{"compound": "amorphous In-Ga-Zn oxide (In:Ga:Zn = 2:3:1)", "system": "Ga atom (bonded to 4 O; 3.58 Å from the defect) at interstitial H (charge -1; as a hydroxyl; nearest metals Ga at 2.4 Å, Ga at 2.8 Å, Zn at 2.8 Å, In at 2.9 Å and In at 3.1 Å)", "method": "HSE06 on r²SCAN geometries", "remark": "such values missed their lab check; a learned potential made the glass; it may ionize in a larger cell; metals trap two of the electrons, and in HSE06 such forms are almost never as stable as charge +1; includes a lasting rearrangement of the glass", "⁷¹Ga quadrupolar coupling constant C_Q [MHz]": -13.5}
{"compound": "amorphous Ga-Zn mixed oxide with a molar Ga-to-Zn ratio of 5:1", "system": "Ga atom (bonded to 4 O at 1.79 to 1.89 Å) (the higher in coupling of 2 such), defect-free quenched configuration #6", "method": "r²SCAN with semicore states", "remark": "such values missed their lab check; a learned potential made the glass", "⁷¹Ga quadrupolar coupling constant C_Q [MHz]": -10.5}
{"compound": "amorphous Ga-Zn oxide (Ga:Zn = 2:1)", "system": "Ga atom (neighbours O at 1.83, 1.84 and 1.89 Å; H at 1.55 Å; nearest metal Ga at 2.88 Å; 1.55 Å from the defect) at interstitial H (charge -1; as H on metal; nearest metals Ga at 1.5 Å, Ga at 2.5 Å, Ga at 2.8 Å, Ga at 3.0 Å and Ga at 3.1 Å)", "method": "r2SCAN meta-GGA", "remark": "such values missed their lab check; a learned potential made the glass; usually not the lowest form at this charge; the sign means little, as η is near 1", "⁷¹Ga quadrupolar coupling constant C_Q [MHz]": -15.5, "asymmetry parameter of the nuclear quadrupole interaction": 0.99}
{"compound": "amorphous In-Ga mixed oxide with a molar In-to-Ga ratio of 1:2", "system": "Ga atom (with a share of the trapped electrons; neighbours O at 1.92, 1.94 and 1.95 Å; nearest metal Ga at 2.68 Å; 1.64 Å from the defect) at an O vacancy (charge 0; the missing O was bonded to 3 Ga; nearest metals Ga at 1.5 Å, Ga at 1.6 Å, Ga at 2.6 Å, In at 3.1 Å and Ga at 3.4 Å)", "method": "HSE06 on r²SCAN geometries", "remark": "such values missed their lab check; a learned potential made the glass", "⁷¹Ga quadrupolar coupling constant C_Q [MHz]": -23.7, "asymmetry parameter of the nuclear quadrupole interaction": 0.74}
{"compound": "amorphous oxide with a metal composition of In:Ga:Zn = 1:4:1", "system": "Ga atom (bonded to 5 O; 3.84 Å from the defect) at an O vacancy (charge 0; the missing O was bonded to 1 Ga and 2 Zn; nearest metals Zn at 1.5 Å, Ga at 1.7 Å, Zn at 1.9 Å, Ga at 3.2 Å and In at 3.6 Å)", "method": "LAK on r²SCAN geometries", "remark": "such values missed their lab check; a learned potential made the glass; includes a lasting rearrangement of the glass", "⁷¹Ga quadrupolar coupling constant C_Q [MHz]": -10.8}
{"compound": "amorphous oxide with a metal composition of In:Ga:Zn = 3:1:1", "system": "Ga atom (bonded to 5 O at 1.85 to 2.00 Å), defect-free quenched configuration #7", "method": "LAK on r²SCAN geometries", "remark": "such values missed their lab check; a learned potential made the glass", "⁷¹Ga quadrupolar coupling constant C_Q [MHz]": -24.8}
{"compound": "amorphous In-Ga-Zn oxide (In:Ga:Zn = 1:1:4)", "system": "Ga atom (bonded to 4 O; 3.70 Å from the defect) at an O vacancy (charge 0; the missing O was bonded to 3 Zn; nearest metals Zn at 1.6 Å, Zn at 1.7 Å, Zn at 2.1 Å, Zn at 3.0 Å and Zn at 3.0 Å)", "method": "LAK on r²SCAN geometries", "remark": "such values missed their lab check; a learned potential made the glass", "⁷¹Ga quadrupolar coupling constant C_Q [MHz]": -14.3}
{"compound": "amorphous oxide with a metal composition of In:Ga:Zn = 10:1:1", "system": "Ga atom (bonded to 5 O; 3.02 Å from the defect) at an O vacancy (charge +2; the missing O was bonded to 2 In and 1 Zn; nearest metals Zn at 2.2 Å, In at 2.3 Å, In at 2.9 Å, Ga at 3.0 Å and In at 3.6 Å)", "method": "r2SCAN meta-GGA", "remark": "such values missed their lab check; a learned potential made the glass", "⁷¹Ga quadrupolar coupling constant C_Q [MHz]": -9.6, "asymmetry parameter of the nuclear quadrupole interaction": 0.25}
{"compound": "amorphous oxide with a metal composition of In:Ga:Zn = 1:3:2", "system": "Ga atom (bonded to 5 O; 2.34 Å from the defect) at interstitial H (charge +1; as a hydroxyl; nearest metals Ga at 2.3 Å, Ga at 2.4 Å, Zn at 2.5 Å, Zn at 2.9 Å and Ga at 3.1 Å)", "method": "HSE06 on r²SCAN geometries", "remark": "such values missed their lab check; a learned potential made the glass; includes a lasting rearrangement of the glass", "⁷¹Ga quadrupolar coupling constant C_Q [MHz]": 12.1}
{"compound": "amorphous In-Ga mixed oxide with a molar In-to-Ga ratio of 1:5", "system": "Ga atom (bonded to 4 O at 1.81 to 1.88 Å) (the higher in coupling of 2 such), defect-free quenched configuration #6", "method": "r²SCAN with semicore states", "remark": "such values missed their lab check; a learned potential made the glass", "⁷¹Ga quadrupolar coupling constant C_Q [MHz]": 24.6}
{"compound": "amorphous In-Ga mixed oxide with a molar In-to-Ga ratio of 3:1", "system": "Ga atom (bonded to 4 O at 1.83 to 1.93 Å), defect-free quenched configuration #7", "method": "r²SCAN with semicore states", "remark": "such values missed their lab check; a learned potential made the glass; the sign means little, as η is near 1", "⁷¹Ga quadrupolar coupling constant C_Q [MHz]": -18.8}
{"compound": "amorphous Ga-Zn oxide (Ga:Zn = 1:1)", "system": "Ga atom (bonded to 5 O; 3.01 Å from the defect) at interstitial H (charge -1; as a hydroxyl; nearest metals Zn at 2.5 Å, Ga at 2.6 Å, Ga at 2.6 Å, Zn at 2.7 Å and Zn at 2.9 Å)", "method": "HSE06 on r²SCAN geometries", "remark": "such values missed their lab check; a learned potential made the glass; metals trap two of the electrons", "⁷¹Ga quadrupolar coupling constant C_Q [MHz]": 19.3}
{"compound": "non-crystalline Ga₂O₃", "system": "Ga atom (bonded to 4 O; 3.90 Å from the defect) at an O vacancy (charge 0; the missing O was bonded to 3 Ga; nearest metals Ga at 1.6 Å, Ga at 1.7 Å, Ga at 1.8 Å, Ga at 3.2 Å and Ga at 3.4 Å)", "method": "LAK on r²SCAN geometries", "remark": "such values missed their lab check; a learned potential made the glass", "⁷¹Ga quadrupolar coupling constant C_Q [MHz]": -19.4}
{"compound": "amorphous oxide with a metal composition of In:Ga:Zn = 2:1:2", "system": "Ga atom (neighbours O at 1.82, 1.83 and 1.86 Å; H at 1.63 Å; nearest metal Zn at 2.96 Å; 1.63 Å from the defect) at an O vacancy holding two H (charge 0; as two H on metals; the missing O was bonded to 1 In, 1 Ga and 1 Zn; nearest metals Ga at 1.7 Å, Zn at 2.1 Å, In at 2.2 Å, Zn at 3.4 Å and Ga at 3.5 Å)", "method": "r2SCAN meta-GGA", "remark": "such values missed their lab check; a learned potential made the glass", "⁷¹Ga quadrupolar coupling constant C_Q [MHz]": -9.8, "asymmetry parameter of the nuclear quadrupole interaction": 0.66}
{"compound": "amorphous In-Ga mixed oxide with a molar In-to-Ga ratio of 2:1", "system": "Ga atom (bonded to 4 O; 3.08 Å from the defect) at interstitial H (charge +1; as a hydroxyl; nearest metals In at 2.4 Å, In at 2.4 Å, In at 3.0 Å, Ga at 3.1 Å and Ga at 3.1 Å)", "method": "r2SCAN meta-GGA", "remark": "such values missed their lab check; a learned potential made the glass", "⁷¹Ga quadrupolar coupling constant C_Q [MHz]": 7.3, "asymmetry parameter of the nuclear quadrupole interaction": 0.74}
{"compound": "amorphous oxide with a metal composition of In:Ga:Zn = 3:2:1", "system": "Ga atom (neighbours O at 1.82, 1.93, 2.00 and 2.15 Å; H at 1.62 Å; nearest metal In at 2.92 Å; 1.62 Å from the defect) at an O vacancy holding one H (charge +1; as H on metal; the missing O was bonded to 2 In, 1 Ga and 1 Zn; nearest metals Ga at 1.8 Å, Zn at 2.1 Å, In at 2.2 Å, In at 2.5 Å and In at 3.4 Å)", "method": "r2SCAN meta-GGA", "remark": "such values missed their lab check; a learned potential made the glass", "⁷¹Ga quadrupolar coupling constant C_Q [MHz]": -29.4, "asymmetry parameter of the nuclear quadrupole interaction": 0.17}
{"compound": "amorphous Ga-Zn oxide (Ga:Zn = 1:5)", "system": "Ga atom (bonded to 4 O; 3.44 Å from the defect) at interstitial H (charge -1; as H on metal; nearest metals Zn at 1.6 Å, Zn at 1.7 Å, Zn at 2.8 Å, Zn at 3.1 Å and Zn at 3.2 Å)", "method": "r2SCAN meta-GGA", "remark": "such values missed their lab check; a learned potential made the glass; usually not the lowest form at this charge; includes a lasting rearrangement of the glass", "⁷¹Ga quadrupolar coupling constant C_Q [MHz]": -17.0, "asymmetry parameter of the nuclear quadrupole interaction": 0.82}
{"compound": "amorphous In-Ga-Zn oxide (In:Ga:Zn = 1:2:1)", "system": "Ga atom (bonded to 4 O at 1.83 to 1.90 Å), defect-free, quenched sample 8", "method": "r²SCAN with semicore states", "remark": "such values missed their lab check; a learned potential made the glass; the sign means little, as η is near 1", "⁷¹Ga quadrupolar coupling constant C_Q [MHz]": -20.6}
{"compound": "amorphous oxide with a metal composition of In:Ga:Zn = 1:3:6", "system": "Ga atom (bonded to 4 O; to 5 O without the defect; 3.38 Å from the defect) at an O vacancy (charge +2; the missing O was bonded to 1 Ga and 2 Zn; nearest metals Zn at 2.3 Å, Zn at 2.4 Å, Zn at 2.9 Å, Ga at 3.0 Å and Ga at 3.1 Å)", "method": "LAK on r²SCAN geometries", "remark": "such values missed their lab check; a learned potential made the glass; includes a lasting rearrangement of the glass; the sign means little, as η is near 1", "⁷¹Ga quadrupolar coupling constant C_Q [MHz]": -21.9}
{"compound": "amorphous oxide with a metal composition of In:Ga:Zn = 1:1:2", "system": "Ga atom (bonded to 4 O; 3.49 Å from the defect) at an O vacancy (charge +2; the missing O was bonded to 1 Ga and 2 Zn; nearest metals Zn at 2.4 Å, Zn at 2.5 Å, Ga at 3.0 Å, Zn at 3.1 Å and Ga at 3.3 Å)", "method": "r2SCAN meta-GGA", "remark": "such values missed their lab check; a learned potential made the glass", "⁷¹Ga quadrupolar coupling constant C_Q [MHz]": 19.2, "asymmetry parameter of the nuclear quadrupole interaction": 0.53}
{"compound": "amorphous In-Ga mixed oxide with a molar In-to-Ga ratio of 1:1", "system": "Ga atom (neighbours O at 1.82, 1.84 and 1.88 Å; H at 1.56 Å; nearest metal Ga at 2.98 Å; 1.56 Å from the defect) at an O vacancy holding one H (charge -1; as H on metal; the missing O was bonded to 2 In and 1 Ga; nearest metals Ga at 1.9 Å, In at 2.3 Å, In at 2.5 Å, In at 3.6 Å and Ga at 3.7 Å)", "method": "LAK on r²SCAN geometries", "remark": "such values missed their lab check; a learned potential made the glass; it may ionize in a larger cell; metals trap two of the electrons, and in HSE06 such forms are almost never as stable as charge +1", "⁷¹Ga quadrupolar coupling constant C_Q [MHz]": -21.5, "asymmetry parameter of the nuclear quadrupole interaction": 0.69}
{"compound": "amorphous Ga-Zn mixed oxide with a molar Ga-to-Zn ratio of 1:2", "system": "Ga atom (bonded to 4 O; 3.57 Å from the defect) at interstitial H (charge -1; as a hydroxyl; nearest metals Zn at 2.3 Å, Zn at 2.4 Å, Zn at 2.4 Å, Zn at 2.7 Å and Ga at 2.9 Å)", "method": "LAK on r²SCAN geometries", "remark": "such values missed their lab check; a learned potential made the glass; it may ionize in a larger cell; metals trap two of the electrons, and in HSE06 such forms are almost never as stable as charge +1; includes a lasting rearrangement of the glass", "⁷¹Ga quadrupolar coupling constant C_Q [MHz]": 8.3}
{"compound": "amorphous In-Ga-Zn oxide (In:Ga:Zn = 4:1:1)", "system": "Ga atom (bonded to 6 O; to 5 O without the defect; 2.66 Å from the defect) at interstitial H (charge +1; as a hydroxyl; nearest metals Ga at 2.7 Å, In at 2.7 Å, In at 2.8 Å, In at 2.9 Å and In at 3.0 Å)", "method": "LAK on r²SCAN geometries", "remark": "such values missed their lab check; a learned potential made the glass; includes a lasting rearrangement of the glass", "⁷¹Ga quadrupolar coupling constant C_Q [MHz]": 7.1}
{"compound": "amorphous InGaZnO4 (cooled at 3 K/ps)", "system": "Ga atom (bonded to 4 O; 2.44 Å from the defect) at an O vacancy (charge 0; the missing O was bonded to 2 In and 1 Ga; nearest metals In at 1.4 Å, In at 2.3 Å, Ga at 2.4 Å, In at 3.1 Å and Zn at 3.2 Å)", "method": "LAK on r²SCAN geometries", "remark": "such values missed their lab check; a learned potential made the glass", "⁷¹Ga quadrupolar coupling constant C_Q [MHz]": -28.7}